| compound | space group | case | functional | remark | result |
|---|---|---|---|---|---|
| amorphous In-Zn oxide (In:Zn = 1:5) | - | O atom (of a hydroxyl; neighbours Zn at 1.99 Å (which has 4 O), Zn at 2.04 Å (4 O), Zn at 2.10 Å (5 O); H at 0.966 Å; 0.97 Å from the defect) at interstitial H (charge +1; as a hydroxyl; nearest metals Zn at 2.3 Å, Zn at 2.4 Å, Zn at 2.4 Å, Zn at 2.5 Å and Zn at 2.9 Å) | HSE06 on r2SCAN geometries | such values missed their lab check; a learned potential made the glass; includes a lasting rearrangement of the glass | ¹⁷O NMR quadrupolar coupling parameter C_Q -6.32 MHz; η (EFG) 0.18 |
| amorphous In-Ga oxide (In:Ga = 1:5) | - | In atom (bonded to 5 O; 3.35 Å from the defect) at an O vacancy holding one H (charge -1; as H on metal; the missing O was bonded to 1 In and 3 Ga; nearest metals Ga at 1.5 Å, Ga at 2.1 Å, Ga at 2.1 Å, In at 2.3 Å and In at 3.5 Å) | HSE06 on r2SCAN geometries | such values missed their lab check, which had only other elements; a learned potential made the glass; metals trap two of the electrons, and in HSE06 such forms are almost never as stable as charge +1 | ¹¹⁵In quadrupolar coupling constant C_Q 282 MHz |
| tetragonal (P42/nmc) HfO2 with Gd on 12.5% of the cation sites and Ta on 12.5% of the cation sites | - | stress-free, one quasi-random Hf24Gd4Ta4O64 cell | hybrid DFT (HSE06) | not checked against measurements; the tetragonal cell is distorted, and is tetragonal only on average | shortest cell edge in the pseudocubic setting 5.119 Å; intermediate pseudo-cubic cell parameter 5.133 Å; longest pseudocubic lattice parameter 5.180 Å |
| decomposition of adsorbed MoO2(CH3)I to adsorbed MoO2I and adsorbed CH3 on the Mo(321) surface | - | - | rev-vdW-DF2 | this method missed its lab check; only an estimate, as no saddle converged | intrinsic activation energy of the surface step, from the adsorbed reactant 0.63 eV |
| Ca5Ag3 | I4/mcm | at the r2SCAN equilibrium geometry | LAK + Boltzmann transport with a constant mean free path | not checked against measurements | transverse orbital magnetoresistance Δρ/ρ at Bλ = 100 T nm (averaged over three axes) 8.2 %; transverse orbital magnetoresistance Δρ/ρ at Bλ = 1000 T nm (averaged over three axes) 140 %; longitudinal orbital MR (three-axis average, field × mean free path = 100 T nm) 5.3 %; longitudinal orbital MR (three-axis average, field × mean free path = 1000 T nm) 60 % |
| bare copper(111) | - | H2 adsorbed, slab cell with a surface area of 0.88 nm² | rev-vdW-DF2//r2SCAN+rVV10 | this method missed its lab check on desorption | energy of molecular adsorption, with negative values meaning bound -0.04 eV |
| a-In-Ga-O (cation ratio In:Ga = 1:1) | - | In atom (neighbours O at 2.05, 2.09, 2.16, 2.22 and 2.23 Å; nearest metal In at 3.29 Å; 1.92 Å from the defect) at an O vacancy (charge +2; the missing O was bonded to 3 In; nearest metals In at 1.9 Å, In at 2.3 Å, In at 2.4 Å, In at 3.1 Å and Ga at 3.2 Å) | DFT (r2SCAN) | not checked against measurements; a learned potential made the glass; without the cell's charged background, about 0.2 eV higher per unit of positive charge; with the core hole its sign may differ | initial-state contribution to the In 1s binding energy shift from the average over In atoms in the defect-free film 0.21 eV; ΔEB(In 1s, initial state) with respect to the same site in the defect-free cell 0.57 eV |
| gas-phase dissociation InMe(OMe) → In(OMe) + CH3 | - | - | PBE0-D3(BJ)//ωB97X-D3(BJ) | not checked against measurements | bond dissociation energy at 0 K 0.68 eV |
| rutile titanium(IV) oxide | - | O-site vacancy, charge +1, spin 1/2, about Cs symmetry, nucleus: Ti with 6 O at 1.87 to 2.02 Å, 2.82 Å from the atom with the most spin | DD-PBE0 on HSE06 geometries | hardly checked against measurements for such a metal; the defect's images may have set the spin's place; much of the isotropic part may be the PAW potential's error; its structure isn't quite that of the measured centre; the orbital term is left out, and may be large | ⁴⁷Ti isotropic hyperfine coupling constant 4.52 MHz |
| amorphous silicon oxycarbide with 9% C and no H (modelled as Si42C10O64) | - | reaction Si-C + NH3 → Si-NH2 + H-C of one molecule with one Si-C bond, at one 1.89 Å bond picked as typical, with the attacked Si bonded to 3 O and 1 C, and the leaving C to 4 Si at angles of 107°, 114° and 117° to the bond | r2SCAN+rVV10 | this method missed its lab check on reaction energies; the glass is a bond-switching model | product-state energy with the free molecule plus empty glass as the zero of energy (negative = more stable) 1.63 eV |
| low-density amorphous InGaZnO4 (4.75 g/cm³) | - | In atom (bonded to 5 O; 3.82 Å from the defect) at an O vacancy holding one H (charge +1; as H on metal; the missing O was bonded to 2 In and 1 Ga; nearest metals Ga at 1.7 Å, In at 2.1 Å, Zn at 3.3 Å, In at 3.4 Å and In at 3.6 Å) | DFT (r2SCAN) | not checked against measurements; a learned potential made the glass; includes a lasting rearrangement of the glass; without the cell's charged background, about 0.2 eV higher per unit of positive charge; with the core hole its sign may differ | initial-state contribution to the In 1s binding energy shift from the average over In atoms in the defect-free film 0.00 eV; ΔEB(In 1s, initial state) with respect to the same site in the defect-free cell 0.07 eV |
| amorphous In2O3 (a-In2O3) | - | H atom (of a hydroxyl; nearest O at 1.004 and 1.56 Å; its O has In at 2.19 Å (which has 5 O), In at 2.24 Å (7 O), In at 2.28 Å (6 O)) at interstitial H (charge -1; as a hydroxyl; nearest metals In at 2.4 Å, In at 2.5 Å, In at 2.6 Å, In at 2.8 Å and In at 3.1 Å) | LAK on r2SCAN geometries | such values missed their lab check, which had only other elements; a learned potential made the glass; the structure isn't a minimum in HSE06; metals trap two of the electrons, and in HSE06 such forms are almost never as stable as charge +1; includes a lasting rearrangement of the glass | ²H quadrupolar coupling constant (C_Q) 0.179 MHz; η (EFG) 0.11 |
| Rh3Te2 | Cmcm | structure optimized with r2SCAN, axes chosen so that b > c > a | hybrid DFT (HSE06) | - | ρλ along the a axis at constant λ 10.4 ×10⁻¹⁶ Ω m²; resistivity–mean free path product for transport along b, constant-λ approximation 23.1 ×10⁻¹⁶ Ω m²; product of bulk resistivity and electron mean free path for current along c, with constant mean free path 22.7 ×10⁻¹⁶ Ω m²; ρλ product (constant mean free path, from the direction-averaged conductivity) 16.3 ×10⁻¹⁶ Ω m² |
| dimer-reconstructed Si(100)-(2×1) surface with each dimer atom capped by one H | - | etch step (*O)(*Si)(*SiH)SiF + HF(g) + H2O(g) → (*O)(*Si)SiF2 + *SiH2 + H2O(g) (HF breaking the Si-Si dimer bond, with H2O as the proton's relay; O inserted in one of its back bonds), A = 1.18 nm² per surface cell | r2SCAN+rVV10 | this method missed its lab check on barriers | activation energy from the adsorbed state 1.05 eV; transition-state energy vs. reactants at infinite separation 0.10 eV; reverse activation barrier relative to the adsorbed products 2.28 eV |
| bimolecular oxidative-addition reaction between CuCl(g) and HI(g) producing CuHClI(g) | - | - | CCSD(T)//ωB97X-D3(BJ) | the same calculation in ωB97M-V missed its lab check on transition metals' reaction enthalpies; a large T1 diagnostic; a species has a lower, rearranged form; a species is a high-lying triplet, not what would really form | ΔHr(T = 298 K) 121.3 kJ mol⁻¹ |
| reaction Sc(Me-amd)Cp2* → ScCp2* + Me-amd* on Al/Sc-terminated Al3Sc(111) | - | Me-amd: N,N'-dimethylacetamidinate | r2SCAN+rVV10//rev-vdW-DF2 | this method puts whole depositions too far uphill | ΔE_rxn (species adsorbed separately) -0.51 eV |